First-principles data

hexagonal zirconium palladium selenide Zr6PdSe2 (P-62m), under 5 GPa
functional: r2SCAN meta-GGA
density of states within about 0.2 eV of the Fermi level: 0.499 states/eV per atom

SnWSe4 (P2/m)
functional: LDA (VWN)
density of states within about 0.2 eV of the Fermi level: 0.386 states/eV per atom

tetragonal scandium titanium cadmium antimonide Sc2Ti2CdSb (I4mm)
functional: r2SCAN meta-GGA
density of states within about 0.2 eV of the Fermi level: 0.837 states/eV per atom
spin polarisation near the Fermi level: 24.69 %
largest spin moment on one atom: 1.067 μB

trigonal hafnium tin vanadium sulfide HfSnVS6 (P312)
functional: r2SCAN+D3(BJ)
remark: doubtful
density of states within about 0.2 eV of the Fermi level: 0.335 states/eV per atom

orthorhombic intermetallic CoNiAl2 (Pmma)
functional: DFT-LDA
density of states within about 0.2 eV of the Fermi level: 0.567 states/eV per atom

La4RhAg3 (Pmm2), -2.25% biaxial strain in the (100) plane
functional: GGA-PBEsol
density of states within about 0.2 eV of the Fermi level: 0.952 states/eV per atom
energy relative to the unstrained cell: 6.159 meV/atom
mean in-plane stress, positive in tension: -1.569 GPa

cubic molybdenum thallium fluoride MoTlF6 (Fm-3m)
functional: LAK
density of states within about 0.2 eV of the Fermi level: 1.038 states/eV per atom
spin polarisation near the Fermi level: 100 %
largest spin moment on one atom: 0.907 μB

tetragonal hafnium platinum nickel germanide HfPt2NiGe2 (P-4m2)
functional: MS1
density of states within about 0.2 eV of the Fermi level: 0.534 states/eV per atom

orthorhombic intermetallic Cd2Al (Immm)
functional: OFR2
density of states within about 0.2 eV of the Fermi level: 0.335 states/eV per atom
mean Fermi velocity: 12.41 10⁵ m/s

tetragonal intermetallic Ti2Co4AlIr (P4/mmm)
functional: r2SCAN-L
density of states within about 0.2 eV of the Fermi level: 0.643 states/eV per atom

orthorhombic intermetallic MnFeCo3Ni3 (Amm2)
functional: GGA-PBEsol
density of states within about 0.2 eV of the Fermi level: 1.235 states/eV per atom
spin polarisation near the Fermi level: -6.78 %
largest spin moment on one atom: 2.635 μB

hexagonal intermetallic PtAl3 (P6_3/mmc)
functional: DFT-LDA
remark: doubtful
density of states within about 0.2 eV of the Fermi level: 0.432 states/eV per atom

orthorhombic barium cadmium oxide BaCd3O4 (Cmmm), constrained to the BaSr3O4 lattice
functional: r2SCAN meta-GGA
density of states within about 0.2 eV of the Fermi level: 0.188 states/eV per atom

tetragonal Co6SiSb (P4/mmm)
functional: r2SCAN meta-GGA
density of states within about 0.2 eV of the Fermi level: 0.960 states/eV per atom
spin polarisation near the Fermi level: -71.03 %
largest spin moment on one atom: 1.822 μB

cubic intermetallic Ta6IrRh (Pm-3), constrained to the Mo6IrRh lattice
functional: AM05
density of states within about 0.2 eV of the Fermi level: 0.524 states/eV per atom

orthorhombic MgZr3Ir2NiIn2 (Amm2)
functional: r2SCAN meta-GGA
density of states within about 0.2 eV of the Fermi level: 0.591 states/eV per atom